AgAlSe₂ (space group No. 156), +1% uniaxial strain along [1-100] / MACE-MPA-0 (machine-learned potential) / E_strained − E_unstrained: 0.283 meV per atom / σ_uniaxial (tensile > 0): 0.414 GPa